First-principles data

Formula & Symmetry & Method & Result \\
\hline
LiCuGeF6 & P-31c & r²SCAN & hole mass (in the ab plane) 16 m_e; hole mass (along c) 11 m_e \\
Li2TlReBr8 & P-1 & r2SCAN+rVV10 & hole mass (at 2° from c) 0.19 m_e; hole mass (at 14° from [1−10]) 3.1 m_e \\
Cr3 Mg2 O8 & P6$_3$mc & r2SCAN+U & hole mass (in the ab plane) 6.5 m_e; hole mass (along c) 10 m_e \\
beta-oxalic acid (C$_2$H$_2$O$_4$) & - & r2SCAN+rVV10 & hole mass (along a) 0.70 m_e; hole mass (along b) 7.4 m_e; hole mass (normal to the ab plane) 12 m_e \\